DFT results

triply charged cation [Ce(HSO₄)(H₂O)₈]³⁺ in water, tricapped trigonal prismatic, singlet, ligand bound by 1 sulfuryl O, protonated at sulfuryl O; ligand, in any protonation state: sulfate by ωB97M-V/SMD//B3LYP-D4 with no outer waters => Wiberg bond index between Ce and the ligand's sulphuryl O 0.66, lowest Ce–H2O bond order (Wiberg) 0.34, max Wiberg BO for Ce–aqua bonds 0.49